First-principles data

aqueous cleavage of the Si-N bond of SiF3-NHSiH3 (a cluster model of silicon nitride) by NH2OH (by its O), 3 additional explicit water molecules, 1 M etchant, associative mechanism; DLPNO-CCSD(T)/CBS//B3LYP-D4 plus ωB97M-V/SMD solvation (remark: this method missed its lab check; in ωB97M-V/SMD it lies below a neighboring minimum, so is no barrier from that side); ΔG‡ of TS5 measured from the separated reactants (H-transfer step, 25 °C): -5.6 kJ mol⁻¹
the aqueous cleavage of the Si-O bond of Si(OSiH3)3-OH (a cluster model of SiO2) by HF with HCl, 3 further explicit waters, etchant at 1 mol/L, its parts already together, associative path; ωB97M-V/SMD//B3LYP-D4 (remark: this method missed its lab check); relative Gibbs energy of transition state 5 (Si–O scission, 25 °C, separated reactants = 0): 33.1 kJ mol⁻¹; Gibbs free energy of the product complex relative to the separated reactants at 25 °C: -2.0 kJ mol⁻¹
Si-N bond breaking in silicon nitride (modeled by the cluster Si(NH<sub>2</sub>)<sub>3</sub>-NH<sub>2</sub>) by an aqueous HF/HOAc etchant, reactants plus 3 explicit H2O, preformed etchant complex conc. 1 M, associative mechanism; ωB97M-V/SMD//B3LYP-D4 (remark: this method missed its lab check); ΔG‡ of TS5 measured from the separated reactants (H-transfer step, 25 °C): -48.0 kJ mol⁻¹; free-energy difference at 25 °C (fifth intermediate, an adduct, minus separated reactants): -111.3 kJ mol⁻¹; ΔG(TS6, Si–N cleavage) vs. separated reactants at 25 °C: -73.5 kJ mol⁻¹; Gibbs free energy of the product complex relative to the separated reactants at 25 °C: -124.2 kJ mol⁻¹
SiF<sub>3</sub>-N(SiH<sub>3</sub>)<sub>2</sub> + H2O reaction in aqueous solution (H<sub>2</sub>PO<sub>4</sub>⁻-assisted Si–N cleavage, silicon nitride cluster model), 3 additional explicit water molecules, 1 M etchant, associative mechanism; ωB97M-V/C-PCM//B3LYP-D4 (remark: this method missed its lab check; in ωB97M-V/SMD it lies below a neighboring minimum, so is no barrier from that side); Gibbs energy of the fifth transition state relative to the separated reactants (Si-N breaks and H transfer, 25 °C): 8.5 kJ/mol
HF-mediated Si–N bond cleavage in the Si(NH<sub>2</sub>)<sub>2</sub>F-NHSiH<sub>3</sub> cluster model of SiN_x in water, 2 additional explicit water molecules, 1 M etchant, associative mechanism; DLPNO-CCSD(T)/CBS//B3LYP-D4 plus ωB97M-V/SMD solvation (remark: this method missed its lab check; the vibrations don't confirm a saddle); relative Gibbs energy of transition state 5 (Si–N scission, 25 °C, separated reactants = 0): -29.6 kJ mol⁻¹
aqueous cleavage of the Si-N bond of Si(NH2)3-N(SiH3)2 (a cluster model of silicon nitride) by water (helped by NH4⁺), 3 additional explicit water molecules, 1 M etchant, associative mechanism; ωB97M-V/SMD//B3LYP-D4 (remark: this method missed its lab check; in ωB97M-V/SMD it lies below a neighboring minimum, so is no barrier from that side); ΔG‡ of TS5 measured from the separated reactants (H-transfer step, 25 °C): 24.6 kJ mol⁻¹
the aqueous cleavage of the Ge-O bond of GeF3-OSiH3 (a cluster model of SiGe's oxide) by HCl, 3 further explicit waters, etchant at 1 mol/L, its parts already together, associative path; ωB97M-V/SMD//B3LYP-D4 (remark: this method missed its lab check); relative Gibbs energy of transition state 5 (Ge–O scission, 25 °C, separated reactants = 0): -4.4 kJ mol⁻¹; Gibbs free energy of the product complex relative to the separated reactants at 25 °C: -36.6 kJ mol⁻¹
reaction of HF with GeF<sub>3</sub>–OSiH<sub>3</sub> (model compound for oxidized SiGe) that cleaves the Ge–O linkage in aqueous solution, 3 additional explicit water molecules, 1 M etchant, associative mechanism; LC-ωPBE-D3(BJ)/SMD//B3LYP-D4 (remark: this method missed its lab check); relative Gibbs energy of transition state 5 (Ge–O scission, 25 °C, separated reactants = 0): -3.5 kJ mol⁻¹; Gibbs free energy of the product complex relative to the separated reactants at 25 °C: -43.7 kJ mol⁻¹
Si-N bond breaking by H2O (H<sub>3</sub>PO<sub>4</sub>-assisted, aqueous, Si3N4 cluster model Si(NH<sub>2</sub>)<sub>3</sub>-NHSiH<sub>3</sub>), 3 additional explicit water molecules, 1 M etchant, associative mechanism; PBE0-D3(BJ)/SMD//B3LYP-D4 (remark: this method missed its lab check); ΔG‡ of TS5 measured from the separated reactants (H-transfer step, 25 °C): -36.2 kJ mol⁻¹; free-energy difference at 25 °C (fifth intermediate, an adduct, minus separated reactants): -45.4 kJ mol⁻¹; ΔG(TS6, Si–N cleavage) vs. separated reactants at 25 °C: -19.0 kJ mol⁻¹; Gibbs free energy of the product complex relative to the separated reactants at 25 °C: -116.9 kJ mol⁻¹
oxidation of the Si–H bond in SiHF<sub>2</sub>-H by HO<sub>2</sub>⁻ in water, 1 M etchant, +3 explicit H2O, multi-step oxidation; ωB97M-V/C-PCM//B3LYP-D4 (remark: this method missed its lab check; probably too high, as this functional overestimates saddles with a long O-O bond); Gibbs energy of the fifth transition state relative to the separated reactants (H-O forms, Si-H breaks, O-O breaks and H transfer, 25 °C): 22.2 kJ/mol
aqueous cleavage of the Si-N bond of Si(NH2)2F-NHSiH3 (a cluster model of silicon nitride) by H2O2 (keeping its O-O bond), 3 additional explicit water molecules, 1 M etchant, associative mechanism; ωB97M-V/C-PCM//B3LYP-D4 (remark: this method missed its lab check); Gibbs energy of the fifth transition state relative to the separated reactants (Si-O forms, 25 °C): 37.6 kJ/mol; free-energy difference at 25 °C (fifth intermediate, an adduct, minus separated reactants): -29.2 kJ mol⁻¹; G<sub>rel</sub> of intermediate 6 (adduct, 25 °C, zero at isolated reactants): 4.9 kJ mol⁻¹; Gibbs energy of the seventh transition state relative to the separated reactants (H transfer, 25 °C): 12.4 kJ/mol; relative Gibbs energy of adduct IM7 at 25 °C (separated reactants = 0): 1.0 kJ mol⁻¹; Gibbs energy of the eighth transition state relative to the separated reactants (Si-N breaks, 25 °C): 11.2 kJ/mol
Si-N bond breaking in silicon nitride (modeled by the cluster Si(NH<sub>2</sub>)<sub>2</sub>F-NHSiH<sub>3</sub>) by an aqueous HF/HOAc etchant, reactants plus 3 explicit H2O, preformed etchant complex conc. 1 M, associative mechanism; PBE0-D3(BJ)/SMD//B3LYP-D4 (remark: this method missed its lab check); ΔG‡ of TS5 measured from the separated reactants (H-transfer step, 25 °C): -80.6 kJ mol⁻¹; free-energy difference at 25 °C (fifth intermediate, an adduct, minus separated reactants): -97.2 kJ mol⁻¹; ΔG(TS6, Si–N cleavage) vs. separated reactants at 25 °C: -73.2 kJ mol⁻¹; Gibbs free energy of the product complex relative to the separated reactants at 25 °C: -94.3 kJ mol⁻¹